1. monoclinic TaNbP2 (010) surface [Pc, #7], thickness t = 9.4 Å: PBEsol average nearest-neighbor distance ⟨dNN⟩ 2.460 Å, slab thickness between the outermost nuclei 8.409 Å, shortest nearest-neighbor distance 2.361 Å
2. WC-type NbN (11-20) surface, thickness t = 8.8 Å: PBEsol average nearest-neighbor distance ⟨dNN⟩ 2.138 Å, slab thickness between the outermost nuclei 7.143 Å, shortest nearest-neighbor distance 2.039 Å
3. orthorhombic WO3 [Cmcm, #63]: PBEsol (remark: doubtful) average nearest-neighbor distance ⟨dNN⟩ 1.807 Å
4. rhombohedral ZrTiN2 (10-10) surface [R-3m, #166], thickness t = 4.5 Å: PBE average nearest-neighbor distance ⟨dNN⟩ 2.004 Å, slab thickness between the outermost nuclei 3.425 Å, shortest nearest-neighbor distance 1.902 Å
5. O3-NaCoO2 (11-20) surface [R-3m, #166], thickness t = 7.2 Å: PBEsol average nearest-neighbor distance ⟨dNN⟩ 1.970 Å, slab thickness between the outermost nuclei 6.449 Å, shortest nearest-neighbor distance 1.818 Å
6. Mg2Ge3O8, (100) surface slab, thickness: approx. 10 Å, indexing: ordered cell, substitution: Sn for outermost Mg: PBEsol average nearest-neighbor distance ⟨dNN⟩ 1.910 Å, thickness t measured between outermost atomic centres 9.352 Å, first-neighbor distance from a substitutional site to the film's host atoms 2.105 Å
7. tetragonal MgHg2 (100) surface [I4/mmm, #139], thickness t = 7.8 Å: PBE average nearest-neighbor distance ⟨dNN⟩ 2.984 Å, slab thickness between the outermost nuclei 6.400 Å, shortest nearest-neighbor distance 2.980 Å
8. hcp Al [P63/mmc], (10-10) surface, 4.9 Å film: PBEsol average nearest-neighbor distance ⟨dNN⟩ 2.737 Å, slab thickness between the outermost nuclei 2.463 Å, shortest nearest-neighbor distance 2.737 Å
9. alpha-SnS (110) surface [Pnma, #62], thickness t = 7.6 Å: PBE average nearest-neighbor distance ⟨dNN⟩ 2.592 Å, slab thickness between the outermost nuclei 6.457 Å, shortest nearest-neighbor distance 2.544 Å
10. thortveitite (Sc2Si2O7) [C2/m], (110) surface, 10.2 Å film: PBEsol average nearest-neighbor distance ⟨dNN⟩ 1.712 Å, slab thickness between the outermost nuclei 9.259 Å, shortest nearest-neighbor distance 1.618 Å
11. trigonal CrPtTe4 (10-10) surface [P-3m1, #164], thickness t = 10.3 Å: PBEsol average nearest-neighbor distance ⟨dNN⟩ 2.624 Å, slab thickness between the outermost nuclei 9.121 Å, shortest nearest-neighbor distance 2.586 Å
12. Sb4SeS5, atomically thin sheet: PBE average nearest-neighbor distance ⟨dNN⟩ 2.731 Å, thickness t measured between outermost atomic centres 6.683 Å, unit-cell edge length a 3.945 Å, unit cell dimension b 6.835 Å, average distance between Se and its 3 nearest neighbours 2.967 Å, average distance between S and its 3 nearest neighbours 2.732 Å
13. orthorhombic Ca2InN (001) surface [Cmcm, #63], thickness t = 10.0 Å: PBE average nearest-neighbor distance ⟨dNN⟩ 2.511 Å, slab thickness between the outermost nuclei 7.849 Å, shortest nearest-neighbor distance 2.342 Å
14. orthorhombic TiPtSi2 (100) surface [Pmn21, #31], thickness t = 3.6 Å: PBE average nearest-neighbor distance ⟨dNN⟩ 2.402 Å, slab thickness between the outermost nuclei 1.905 Å, shortest nearest-neighbor distance 2.360 Å
15. rhombohedral InGaO3 (0001) surface [R-3, #148], thickness t = 14.3 Å: PBE average nearest-neighbor distance ⟨dNN⟩ 2.011 Å, slab thickness between the outermost nuclei 12.23 Å, shortest nearest-neighbor distance 1.942 Å
16. orthorhombic TiW2 (100) surface [Fmmm, #69], thickness t = 7.9 Å: PBE average nearest-neighbor distance ⟨dNN⟩ 2.610 Å, slab thickness between the outermost nuclei 6.336 Å, shortest nearest-neighbor distance 2.504 Å
17. rhombohedral In2Ga3As5 (11-20) surface [R3m, #160], thickness t = 4.2 Å: PBE average nearest-neighbor distance ⟨dNN⟩ 2.477 Å, slab thickness between the outermost nuclei 2.862 Å, shortest nearest-neighbor distance 2.430 Å
18. ThCr2Si2-type SrCo2P2 (101) surface [I4/mmm, #139], thickness t = 7.1 Å: PBEsol average nearest-neighbor distance ⟨dNN⟩ 2.329 Å, slab thickness between the outermost nuclei 6.012 Å, shortest nearest-neighbor distance 2.106 Å
19. LiZnP, (110) surface slab, ~8 Å thick, outermost Li replaced by Cu: PBEsol average nearest-neighbor distance ⟨dNN⟩ 2.378 Å, thickness t measured between outermost atomic centres 6.305 Å, first-neighbor distance from a substitutional site to the film's host atoms 2.300 Å
20. monoclinic HfZrSe4 [C2/m, #12], atomically thin sheet, 1L: r2SCAN+D3(BJ) average nearest-neighbor distance ⟨dNN⟩ 2.670 Å, thickness t measured between outermost atomic centres 3.127 Å, unit-cell edge length a 3.775 Å, unit cell dimension b 6.533 Å
21. monoclinic In2GaSe2S [Cm, #8], atomically thin sheet, 1L: PBE+D3(BJ) average nearest-neighbor distance ⟨dNN⟩ 2.526 Å, thickness t measured between outermost atomic centres 5.440 Å, unit-cell edge length a 3.880 Å, unit cell dimension b 20.20 Å
22. NiClBr [R3m], sheet, 2 layers: PBE+D3(BJ) average nearest-neighbor distance ⟨dNN⟩ 2.445 Å, thickness t measured between outermost atomic centres 8.606 Å
23. monoclinic Sc5Cl8 [C2/m, #12], atomically thin sheet, 1L: PBE+D3(BJ) average nearest-neighbor distance ⟨dNN⟩ 2.544 Å, thickness t measured between outermost atomic centres 5.509 Å, unit-cell edge length a 3.498 Å, unit cell dimension b 12.82 Å
24. cubic MnTe2 (001) surface [Pa-3, #205], thickness t = 13.4 Å: PBE (remark: doubtful) average nearest-neighbor distance ⟨dNN⟩ 2.702 Å
25. PtPd2Bi3 [R-3c], (11-20) surface, 7.4 Å film: PBEsol average nearest-neighbor distance ⟨dNN⟩ 2.763 Å, slab thickness between the outermost nuclei 5.918 Å, shortest nearest-neighbor distance 2.750 Å
26. LaGaSb2 [C2221], (110) surface, 8.5 Å film: PBEsol average nearest-neighbor distance ⟨dNN⟩ 2.852 Å, slab thickness between the outermost nuclei 8.458 Å, shortest nearest-neighbor distance 2.551 Å
27. B2 GaCo [Pm-3m], (110) surface, 12.2 Å film: PBE average nearest-neighbor distance ⟨dNN⟩ 2.457 Å, slab thickness between the outermost nuclei 10.59 Å, shortest nearest-neighbor distance 2.406 Å
28. monoclinic BiTaS2Se2 [Cm, #8], atomically thin sheet, 2 monolayers: PBE+D3(BJ) average nearest-neighbor distance ⟨dNN⟩ 2.570 Å, thickness t measured between outermost atomic centres 9.643 Å, mean interlayer distance 6.102 Å
29. Cd2SSe [R3m], (11-20) surface, 4.2 Å film: PBEsol average nearest-neighbor distance ⟨dNN⟩ 2.476 Å, slab thickness between the outermost nuclei 2.705 Å, shortest nearest-neighbor distance 2.442 Å
30. hexagonal Ta2AsP (11-20) surface [P-6m2, #187], thickness t = 10.1 Å: PBE average nearest-neighbor distance ⟨dNN⟩ 2.528 Å, slab thickness between the outermost nuclei 9.105 Å, shortest nearest-neighbor distance 2.464 Å
31. alpha-WB (110) surface [I41/amd, #141], thickness t = 6.7 Å: PBE average nearest-neighbor distance ⟨dNN⟩ 2.017 Å, slab thickness between the outermost nuclei 5.419 Å, shortest nearest-neighbor distance 1.784 Å
32. ZnO, (10-10) film, about 11 Å thick, with Cd for the outermost Zn: PBE average nearest-neighbor distance ⟨dNN⟩ 2.003 Å, thickness t measured between outermost atomic centres 9.848 Å, first-neighbor distance from a substitutional site to the film's host atoms 2.115 Å